Simulation summary

crystal  symmetry  system  functional  remark  result  experiment
rutile WO2  P42/mnm  (001) surface, 4.1 Å film  DFT (PBE)  -  work function 3.27 eV  WO2 (P21/c): work function 4.95 eV
Al4TaNb3O16  Immm  neutral Al vacancy (site 1 of 2), 24-atom cell  DFT (PBEsol)  doubtful: the moment doesn't fit the electron count, so bands are partly filled on this k-mesh  net spin moment of the cell 2.656 μB; largest spin moment on one atom 0.329 μB  -
SiC  Cm  (010) surface, 7.0 Å film  PET-MAD-S 1.6 (machine-learned potential)  -  surface energy 1.29 J/m2  SiC (phase not stated): mean surface energy 2.8 J/m² (ceramic)
TaNbC2  P4/mmm  neutral Nb-on-Ta antisite, 32-atom cell  revTPSS  -  density of states within about 0.4 eV of the Fermi level 0.334 states/eV per atom  -
(010)-oriented monoclinic CdHgZnS3 surface  Cm  6.1 Å thin film  PET-OMat-S (machine-learned potential)  -  surface energy 0.32 J/m2  -
tetragonal Sr2TiRuO6  I4/m  F dopant on an O site (6-fold site), F doping level: 16.7%  DFT-LDA  doubtful  density of states within about 0.4 eV of the Fermi level 0.362 states/eV per atom  -
trigonal ordered Mo0.5W0.5N  P3m1  Cr dopant on a W site (site 1 of 2), substitution level 1/8  DFT (PBEsol)  doubtful  lattice constant a 2.824 Å; lattice constant c 11.35 Å; mean distance from the doped site to its 6 nearest neighbours 2.102 Å; change in volume per atom -1.325 %  -
GeSi13  R3m  neutral Ge-on-Si antisite (site 7 of 13), 42-atom cell, Si-rich  DFT (PBEsol)  doubtful: it includes the strain energy of another functional's geometry  formation energy -0.06 eV  -
monoclinic ordered GaTe0.25Se0.75  Cm  freestanding sheet, 1L nanosheet  r2SCAN meta-GGA  doubtful: it includes the strain energy of another functional's geometry  formation energy -0.60 eV/atom  -
LaAu  Cmcm  (010) surface, 5.7 Å film  vdW-DF  -  theoretical band gap 0.00 eV  -
(11-20)-oriented trigonal LiNiOS surface  P3m1  7.5 Å thin film  DFT (PBEsol)  -  density of states within about 0.2 eV of the Fermi level 0.580 states/eV per atom  -
orthorhombic ordered Hf0.5Ti0.5O2  Pmc21  N dopant on an O site (next to 2 Ti), N doping level: 6.25%  DFT (PBEsol)  -  net spin moment of the cell 1 μB; largest spin moment on one atom 0.496 μB  -
tetragonal La2PbS4  I-42d  Au dopant on a Pb site, substitution level 1/4  DFT (PBEsol)  -  lattice constant a 8.643 Å; lattice constant c 8.734 Å; mean distance from the doped site to its 8 nearest neighbours 2.981 Å; change in volume per atom 0.038 %  -
trigonal GeSi2C3  P3m1  -  DFT (PBE)  -  lattice constant a 3.149 Å; lattice constant c 7.971 Å  -
(100)-oriented monoclinic WAs2 surface  C2/m  7.9 Å thin film  DFT (PBEsol)  -  mean distance to the nearest neighbour 2.557 Å; distance between the film's outermost nuclei 6.307 Å; shortest distance between two atoms 2.508 Å  -
trigonal Pt6Ge2Si  P31m  neutral Si-on-Pt antisite (11-fold site), 27-atom supercell  DFT-LDA  -  density of states within about 0.4 eV of the Fermi level 0.235 states/eV per atom  -
Ce2NAs  -  (11-20) slab, film thickness ~8 Å, plane indexed on the ordered lattice, Y replacing the outermost Ce atoms  r2SCAN meta-GGA  doubtful  work function 2.98 eV  -
ZrNBr  -  C dopant on a N site in a sheet, substitution level 1/8  WC  doubtful  net spin moment of the cell 0.049 μB; largest spin moment on one atom 0.021 μB  -
CuAu-ordered CuInS2  P-4m2  Co substituting for Cu, 1 in 8  DFT (PBEsol)  -  net spin moment of the cell 2.074 μB; largest spin moment on one atom 1.587 μB  -
cubic Sr2TiSnO6  Fm-3m  -  DFT-LDA  -  density 5.920 g/cm³; mean distance to the nearest neighbour 2.107 Å; lattice constant a 7.890 Å; mean distance from Sr to its 12 nearest neighbours 2.790 Å  -
CuAu-I-type PtMn  -  -  r2SCAN meta-GGA  not the ground state  magnetic moment 2.28 μB/atom  -
Ti4MoWNi2Si8  Cm  -  PET-OMat-S (machine-learned potential)  -  bulk modulus 157 GPa  -
(11-20)-oriented rhombohedral HfZrCN surface  R3m  4.9 Å thin film  rev-vdW-DF2  -  work function 3.69 eV  -
trigonal Co2NiSi6  P-3m1  -  optB88-vdW  -  density of states within about 0.4 eV of the Fermi level 0.242 states/eV per atom  -
NaLiClBr  R3m  neutral Br vacancy, 28-atom cell  HSE06@PBE  -  theoretical widest gap near the Fermi level 4.137 eV; theoretical gap between filled and empty levels 0.724 eV; net spin moment of the cell 1 μB; largest spin moment on one atom 0.022 μB  -
ZnTe  F-43m  -  HSE06@PBE  -  theoretical band gap 2.23 eV  band gap 2.25 eV (sphalerite, at Γ)
BaSe  I4/mmm  neutral Ba vacancy, under -0.75% of biaxial strain in the (001) plane, 32-atom cell  DFT (PBE)  doubtful: the moment doesn't fit the electron count, so bands are partly filled on this k-mesh  net spin moment of the cell 1.216 μB; largest spin moment on one atom 0.100 μB  -
monoclinic YScN2  C2/m  neutral N monovacancy (next to 2 Sc and 4 Y), pure-element reservoirs, 32-atom supercell  vdW-DF  doubtful: it includes the strain energy of another functional's geometry  formation energy 3.93 eV  -
beta-GaSe  -  freestanding sheet, 4 ML  PBE+D3(BJ)  -  mean distance to the nearest neighbour 2.467 Å; height between the outermost atoms 28.78 Å; mean spacing of the layers 7.982 Å  -
(10-10)-oriented trigonal TaNb2C3 surface  P-3m1  5.4 Å thin film  r²SCAN+rVV10  -  density of states within about 0.2 eV of the Fermi level 0.316 states/eV per atom  -
tetragonal ordered PbTe0.5Se0.5  P4/mmm  -  PET-MAD-S 1.6 (machine-learned potential)  -  energy of mixing from PbTe and PbSe in the Fm-3m structure 36.71 meV/atom  -
(10-10)-oriented trigonal TiTaN2 surface  P-3m1  12.7 Å thin film  PET-OMat-S (machine-learned potential)  -  surface energy 1.57 J/m2  -